At the r2SCAN level, Ni3Ge (10-10) (No. 194) (NSP calculation) shows a workfunction of 4.6 eV.
At the HSE06 level, BiLa2Li3Te2O12 (No. 98) shows a calculated minimum direct band gap of 4.67 eV.
According to r2SCAN+rVV10, NF3 (No. 217) has a formation energy from the elements of -0.6 eV/atom.
At the Boltzmann equation in the hybrid HSE06 level, LuLa3SrSi3O13 (No. 4) (temperature: 300) shows a direction-averaged lattice thermal conductivity κ_lat at 300 K from the HSE06 phonon BTE of 1.54 W m-1 K-1, a κ_L along the lowest-κ direction at 300 K (HSE06, BTE) of 1.53 W m-1 K-1, a HSE06 Boltzmann-transport lattice thermal conductivity anisotropy (highest/lowest direction) at 300 K of 1.02, a mean phonon Γ/ω (HSE06, 300 K) of 3.6 % and a relative weight of the Wigner coherence term in κ_lat at 300 K (BTE with the HSE06 hybrid functional) of 33.38 %.
According to r2SCAN+U, VCr3Mg2O8 (No. 166) (temperature: 600) (remark: without scattering by spins) has a r2SCAN+U Boltzmann-transport lattice thermal conductivity κ_l along the highest-κ direction at 600 K of 17.38 W m-1 K-1, a r2SCAN+U BTE mean phonon thermal conductivity at 600 K neglecting phonon-isotope scattering of 16.78 W m-1 K-1, a lattice thermal conductivity along the a axis at 600 K from the Boltzmann transport equation with r2SCAN+U of 17.01 W m-1 K-1, a κ_lat,b (600 K, BTE, r²SCAN+U) of 17.38 W m-1 K-1 and a κ_ph ∥ c (600 K, BTE, r2SCAN with Hubbard U) of 15.47 W m-1 K-1.
At the r2SCAN level, Rh3Pa3Sb4 (No. 220) shows a theoretical density of 11.15 g cm⁻³, an energy above the convex hull of competing phases of -123 meV atom⁻¹ and an atomization energy per atom of 5.51 eV/atom.
At the Boltzmann equation in r2SCAN+U level, CuLuO2 (No. 194) (temperature: 300) shows a r2SCAN+U BTE lattice thermal conductivity κ_lat at 300 K, averaged over x, y and z of 21.75 W m-1 K-1, a lattice thermal conductivity along the least conductive direction at 300 K (r2SCAN+U) of 20.6 W m-1 K-1, a ratio of κ_ph along the most conductive direction to that along the least conductive (300 K, Boltzmann equation, r²SCAN+U) of 1.16, a mean fractional linewidth ⟨Γ/ω⟩ at T = 300 K from the r2SCAN+U phonon Boltzmann equation of 1.30 % and an off-diagonal share of the phonon thermal conductivity at 300 K in an r2SCAN+U BTE calculation of 0.83 %.
According to r2SCAN, Al6Au2Pt (No. 139) has a lowest plasma energy E_p over electric-field directions of 7.52 eV, a ratio of the two largest principal plasma energies (smaller/larger) of 1, a solar absorptance of a flat surface of 23 %, a light transmittance τ_v of a layer of thickness 10 nm under daylight illumination of 70 %, a −ε_1/ε_2 at 633 nm of 4.07 and a reflectance (633 nm) of 88 %.
According to PBE0, AuFe4Cu3O8 (No. 166) has a calculated band-gap energy of 2.1 eV.
At the r2SCAN level, BaSrHgSn (P4/nmm) shows a formation energy from the elements of -0.8 eV/atom.
At the r2SCAN level, NbTiO2 (No. 166) shows a bulk elastic modulus of 241 GPa.
At the r2SCAN+rVV10 level, Be5Se4S (No. 115) shows a bulk elastic modulus of 85 GPa.